When TiTaWN3 in Pm, monoclinic (at a pressure of 4.5 GPa) is calculated with r²SCAN, the atomic volume is 10.1 Å^3/atom.

We ran PBE on BiNbO4 in P-4m2, tetragonal and found that its harmonic mean of the directional hole effective masses is 0.678 mₑ.

When Mn4Ta2O9 in P-3c1, trigonal is calculated with PBE+U, the theoretical Eg sampled on the k-grid (possibly larger than the full-zone gap, set to 0 when less than 0.1 eV) is 3.03 eV.

When Rb3Y2P3 in R-3m, rhombohedral is calculated with revPBE, the atomic volume is 44.3 Å^3/atom.

When Cs3KAg2Sb2 in Pm, monoclinic (-3% equibiaxial strain in (001)) is calculated with HSE06@PBE, the theoretical band gap is 1.63 eV.

We ran PBEsol on a 2D form of GeBi2Te4 (-1.6% in-plane biaxial strain) (remark: doubtful) and found that its EA is 4.53 eV.

When α-Co in P6_3/mmc, hexagonal is calculated with WC, the magnetic moment per atom is 1.56 μB per atom. Experimentally, it has a saturation moment per atom of 1.7 μB (0 K).

When In2GaAl3N6 in P3m1 (at 10 GPa) is calculated with PBE, the theoretical direct band gap is 1.181 eV.

We ran PET-OMat-S (machine-learned potential) on Ti2PdNiSi2 in P2_1/m, monoclinic and found that its frequency of the lowest Γ-point optical mode (negative values denote imaginary frequencies) is 126.0 cm⁻¹.

When PtAgCu2 in C2/m, monoclinic (fixed PtNiCu2 cell) is calculated with PBEsol, the DOS near EF (about ±0.2 eV) is 0.359 states/eV per atom, the mean carrier speed at the Fermi energy is 7.351 10⁵ m/s, the intraband plasma frequency ωp (isotropic average) is 7.147 eV and the directionally averaged resistivity–mean free path product is 7.984 10⁻¹⁶ Ω m².

We ran PET-OMat-S (machine-learned potential) on zinc blende HgTe and found that its bulk modulus K is 36 GPa. As measured, it has a bulk modulus of 43 GPa (zincblende).

We ran r²SCAN on NiAs-type CrTe (ferromagnetic) and found that its magnetic moment per atom is 2.00 μB per atom. In experiments on CrTe (P63/mmc), the saturation moment per atom is 1.2 μB.

When MgZn7O8 in R3m, rhombohedral (-1.5% equibiaxial strain in (10-10)) is calculated with rigid-ion Morse (force field), the strain energy is 2.894 meV/atom and the ⟨σ∥⟩ (tension positive) is -2.624 GPa.

When CePbGa2O6 in R32, rhombohedral (ε = -2.25% along [0001], all other strain components zero) is calculated with PBE, the strain energy is 5.016 meV/atom and the applied uniaxial stress (σ > 0 for tension) is -5.617 GPa.

We ran rSCAN on Si2GeC in P-4m2, tetragonal and found that its DOS near EF (about ±0.2 eV) is 0.183 states/eV per atom and its mean carrier speed at the Fermi energy is 5.017 10⁵ m/s.

When Mn3Fe3O8 in R-3m, rhombohedral is calculated with PBE (remark: not the ground state), the atomic volume is 11.1 Å^3/atom.

We ran optB88-vdW+U on Be2Zn2SeSTe2 in P3m1 and found that its atomic volume is 22.3 Å^3/atom.

We ran HSE06 on cubic BaTiO3 in Pm-3m and found that its theoretical direct band gap is 3.166 eV. In experiments on it, the band gap is 3.41 eV (thermal gap from high-temperature equilibrium conductivity (above 600 C), conductivity minimum vs PO2).

When Sn5Cu3O8 in P4mm, tetragonal is calculated with rev-vdW-DF2, the lattice parameter a is 3.834 angstrom, the unit cell dimension c is 17.98 angstrom, the ρ is 5.730 g/cm3, the avg. NN distance rNN is 2.118 angstrom, the shortest O nearest-neighbour distance is 1.950 angstrom and the first-shell O bond distance (max.) is 2.262 angstrom.

We ran PBEsol on W2MoN3 in P-6m2, hexagonal (+1% equibiaxial strain in (0001)) (remark: without LO-TO splitting) and found that its highest Γ-point phonon frequency is 490 cm⁻¹.

When Li2AuGa in F-43m, cubic is calculated with PBE, the DOS near EF (about ±0.2 eV) is 0.303 states/eV per atom and the mean carrier speed at the Fermi energy is 10.18 10⁵ m/s.

When In3Cu3Sn2 in Pmm2 (on the lattice of Ag3Cu3Sn2) is calculated with PBEsol, the DOS near EF (about ±0.2 eV) is 0.361 states/eV per atom.

We ran PBEsol on Pb5CdTe6 in C2/m (+2% uniaxial strain along [100]) and found that its theoretical band gap is 0.21 eV.

When TaTiC2 in P4/mmm, tetragonal is calculated with MACE-MPA-0 (machine-learned potential), the formation enthalpy is -0.82 eV per atom.

We ran r²SCAN on Pb2SeTe in P3m1, trigonal (remark: without LO-TO splitting) and found that its highest Γ-point phonon frequency is 117 cm⁻¹.

When SnSi2C3 in Imm2, orthorhombic is calculated with r2SCAN+rVV10 (remark: doubtful: it includes the strain energy of another functional's geometry), the formation enthalpy is 0.58 eV per atom.

When CsKAgBiBr6 in F-43m, cubic (+2.25% equibiaxial strain in (110)) is calculated with HSE06@PBE, the theoretical band gap is 1.99 eV.

When Mo3WS5Se3 in P3m1, trigonal (-0.8% equibiaxial strain in (0001)) is calculated with PBE+D3(BJ), the out-of-plane strain normal to (0001) is 0.290 %.

We ran PBEsol on Bi4P2Te5Se in P3m1, trigonal (-1% equibiaxial strain in (10-10)) and found that its unit cell dimension c is 22.68 angstrom, its ρ is 7.811 g/cm3, its avg. NN distance rNN is 2.916 angstrom, its shortest P nearest-neighbour distance is 2.761 angstrom, its first-shell P bond distance (max.) is 2.880 angstrom and its out-of-plane strain normal to (10-10) is 0.746 %.

When Ti3Fe5 in Im-3m, cubic ((001)-plane biaxial strain: -3%, cell clamped out of plane) is calculated with EAM (force field), the strain energy is 26.93 meV/atom and the ⟨σ∥⟩ (tension positive) is -11.62 GPa.

When Ba2SrHf3O9 in Cmmm is calculated with PBE, the atomic volume is 14.5 Å^3/atom.

We ran optB88-vdW on Mn2FeNi in P4/mmm, tetragonal and found that its magnetic moment per atom is 1.90 μB per atom.